Computed values

- 1T-tantalum(IV) sulfide: r2SCAN+rVV10 heat of formation -1.19 eV atom⁻¹; vs experiment: TaS2 (hexagonal): formation enthalpy -354 kJ/mol (298 K)
- O3-sodium cobalt oxide: r2SCAN+rVV10 heat of formation -1.63 eV atom⁻¹
- Cs3Cu2I5 (cesium copper iodide) (space group Pnma, no. 62): r2SCAN+rVV10 heat of formation -1.16 eV atom⁻¹
- LaAlI (lanthanum aluminum iodide) (space group R-3m, no. 166): r²SCAN heat of formation -1.15 eV atom⁻¹
- MnICl (space group Pmmn): r2SCAN+rVV10 net spin moment 0.00 μB per atom
- Mo5AlSi9H (space group C2), no spin: r²SCAN mean atomic volume 12.8 Å^3/atom
- gold monoselenide (AuSe) (space group C2/m, no. 12): r2SCAN+D4 heat of formation -0.11 eV atom⁻¹; vs experiment: formation enthalpy -7.9 kJ/mol (monoclinic, 298 K)
- Pb3Mg4TiO12 (space group P1), (-131) surface: band alignment in G0W0 (on r2SCAN's bands) E_vac − E_VBM at the G0W0 level 8.40 eV, E_vac − E_CBM (G0W0, most stable face) 5.48 eV
- DyPaO4 (dysprosium protactinium oxide) (space group P4/mmm, no. 123): r²SCAN ρ_calc 9.86 g cm⁻³
- TlBiO8N2 (space group P2/c, no. 13), (010) slab: band alignment in G0W0 (on r2SCAN's bands) E_vac − E_VBM at the G0W0 level 9.42 eV, E_vac − E_CBM (G0W0, most stable face) 6.23 eV
- LuMgHfN3 (space group Imm2), (101) surface: r²SCAN (remark: may be polar) specific surface energy 2.06 J m-2
- Ta-doped MoS2 (10^20.5 cm⁻³) grown at 1100 °C with an anion share of 1: r2SCAN log₁₀(p/cm⁻³) 20.50, log10 of the solubility limit in cm⁻³ 20.65, chemical potential excess over saturation -0.105 eV